Simulation summary

[r²SCAN] VHfGe (103) (I4/mmm), top layer V, then Ge and, on the other side, top layer Ge, then Hf: mean surface energy = 2.47 J/m², mean tensile surface stress averaged over directions = 2.0 N/m